Simulation summary

Task: estimate the transition-state theory on rev-vdW-DF2//r2SCAN+rVV10 result for bis(cyclopentadienyl)dimethylhafnium adsorbed on a full inhibitor layer of pyridine (bound by pyridine → C5H4N* + ½ H2; 4.7 per nm²), less one molecule per cell, on clean Cu(111) surface (1.48 nm² surface unit cell, gas-phase pressure of 10 Pa) (remark: not checked against measurements; with estimated vibrations).
Answer: log10 of the equilibrium fractional coverage by the intact molecule, ignoring reactions (250 °C) -9.1